Calculated properties

At the rev-vdW-DF2 level, COH* on Ru(0001) shows a net Bader charge on the adsorbate of -0.39 e, a work function change on adsorption (one adsorbate per 1.02 nm²) of -0.25 eV and a highest harmonic wavenumber of the adsorbate of 3542 cm-1.
At the rev-vdW-DF2 level, TiI₄ adsorbed on the Ti-precovered Si-terminated C54-TiSi₂(111) surface (17.6 Ti/nm²) (simulation cell of 1.36 nm² in the surface plane) (remark: an adsorbed state may be short-lived; it may split as it lands) shows a net Bader charge on the adsorbate of -1.98 e, a work function change on adsorption of 0.35 eV and a highest harmonic wavenumber of the adsorbate of 184 cm-1.
According to rev-vdW-DF2, HCN* on Si-terminated tetragonal MoSi₂(112) precovered with 16.9 Si*/nm² (simulation cell of 1.24 nm² in the surface plane) (remark: the surface itself rearranges; the layer rearranges into a lower form than its reference; the layer has a lower arrangement that the search missed) has a net Bader charge on the adsorbate of -1.37 e, a work function change on adsorption of -0.08 eV and a highest harmonic wavenumber of the adsorbate of 2879 cm-1.
At the r2SCAN+rVV10 level, pyridine adsorbed on TiN(111), with a full layer of NH in the places of the next N (undissociated, 1.08 molecules/nm²) (remark: an idealized termination) shows a net Bader charge on the adsorbate of 0.00 e and a work function change on adsorption of -0.01 eV.
According to r2SCAN+rVV10, Hf(NEt2)4 adsorbed on amorphous SiO2 with 4.1 F per nm² (undissociated, 0.69 molecules/nm²) (remark: one small patch, and a learned potential made the glass; the surface is metastable, as it has a lower form) has a net Bader charge on the adsorbate of 0.11 e and a vacuum level shift on adsorption of -1.03 eV.
According to rev-vdW-DF2, adsorbed Ta(HF)(NH) on ε-TaN(101̄1) (N termination) (remark: some starts fell apart, so it may be short-lived) has a net Bader charge on the adsorbate of -0.20 e, a work function change on adsorption (one adsorbate per 1.12 nm²) of -0.34 eV and a highest harmonic wavenumber of the adsorbate of 3323 cm-1.
According to r2SCAN+rVV10, SiCl₂/m-HfO₂(1̄11) (clean surface) (undissociated, 0.76 molecules/nm²) (remark: a bond of the surface opens) has a net Bader charge on the adsorbate of 1.62 e and a vacuum level shift on adsorption of 0.29 eV.
According to rev-vdW-DF2, CH4 adsorbed on Ir(111) precovered with 5.8 I per nm² (1.03 nm² cell) has a net Bader charge on the adsorbate of -0.03 e, a work function change on adsorption of 0.00 eV and a highest harmonic wavenumber of the adsorbate of 3045 cm-1.
At the r2SCAN+rVV10 level, H₂O adsorbed at the bare (101) facet of anatase-phase TiO₂ (undissociated, 0.86 molecules/nm²) shows a net Bader charge on the adsorbate of 0.05 e and a vacuum level shift on adsorption of -0.22 eV.
At the rev-vdW-DF2 level, Co(cyclo[CCHCHCHCH]) adsorbed on Al/Co-terminated CoAl(110) shows a net Bader charge on the adsorbate of -0.68 e, a work function change on adsorption (one adsorbate per 0.91 nm²) of -0.75 eV and a highest harmonic wavenumber of the adsorbate of 3141 cm-1.
At the rev-vdW-DF2 level, adsorbed CH₂CHC on the silicon-terminated (210) surface of TiSi (indexed with b < c < a) shows a net Bader charge on the adsorbate of -1.47 e, a work function change on adsorption (one adsorbate per 0.97 nm²) of -0.11 eV and a highest harmonic wavenumber of the adsorbate of 3124 cm-1.
At the r2SCAN+rVV10 level, (di-sec-butylamino)silane adsorbed on hydroxylated α-Al2O3(0001), with 15.3 bridging OH per nm² (undissociated, 0.73 molecules/nm²) shows a net Bader charge on the adsorbate of 0.00 e and a vacuum level shift on adsorption of 0.32 eV.
At the r2SCAN+rVV10 level, Rh(111) with adsorbed AsH₃ and no other surface species or termination layer (undissociated, 1.01 molecules/nm²) (remark: at best metastable, as a reacted form is lower in r2SCAN+rVV10) shows a net Bader charge on the adsorbate of 0.27 e and a work function change on adsorption of -0.73 eV.
According to rev-vdW-DF2, AlH(N(CH₃)₃) adsorbed on the Ni (111) facet (remark: some starts fell apart, so it may be short-lived) has a net Bader charge on the adsorbate of 1.38 e, a work function change on adsorption (one adsorbate per 0.85 nm²) of -2.71 eV and a highest harmonic wavenumber of the adsorbate of 3038 cm-1.
According to rev-vdW-DF2, CH₃N(CH)CH₂(ads) on RuAl(100) with Al termination has a net Bader charge on the adsorbate of -2.06 e, a work function change on adsorption (one adsorbate per 1.07 nm²) of -0.06 eV and a highest harmonic wavenumber of the adsorbate of 3010 cm-1.
According to r2SCAN+rVV10, Mo(C₆H₆)₂ on a Si(100)-(2×1) slab whose dimer atoms each carry one Cl (undissociated, 0.85 molecules/nm²) (remark: the gap nearly closes, so it's sensitive to the cell and method) has a net Bader charge on the adsorbate of 0.43 e, a vacuum level shift on adsorption of -1.81 eV and a magnitude of the adsorbate's Hirshfeld spin moment of 0.41 μB.